Compound, System, Functional, Remark, "Infrared intensity (per cell, field normal to the surface) [km/mol]"
low-cristobalite SiO2(101) (single-silanol coverage: 4.9 nm⁻²), "band of the scissor of CH2 bonded to C and Ru (mixed with the C-C stretch of CH2 bonded to C and Ru; antisymmetric deformation of CH3 bonded to C; 2 modes per cell) at the reacting site after the step O-H* + Ru(EtCp)(dmpd) → O-Ru(dmpd)* + EtCpH (dmpd = 2,4-dimethylpentadienyl), cell area 1.6 nm²", rev-vdW-DF2, not checked against measurements; the product may have lower forms, 0.7